Calculated properties

With SCAN, we obtain for tetragonal Ba$_{4}$SbTe$_{2}$Br (100) [I4/mmm] (10.3 Å thick) an ionization energy of 3.3 eV.
Calculations on tetragonal In [I4/mmm] with r2SCAN+D3(BJ) yield a near-Fermi-level density of states (DOS, window half-width ≈ 0.4 eV) of 0.426 states/eV per atom.
Calculations on the (111) surface of ZrCd3 [Pm-3m] (15.0 Å film) with optB86b-vdW (remark: doubtful: it includes the strain energy of another functional's geometry) yield a surface energy of 1.3 J m-2.
Calculations on In-site Sn (Sn$_{In}$) in monoclinic In$_{2}$Al$_{3}$Sb$_{5}$ [Cm] (1 of 6 replaced) with r2SCAN+SOC (remark: doubtful: it includes the strain energy of another functional's geometry) yield a ΔE$_{sub}$ of 1.2 eV.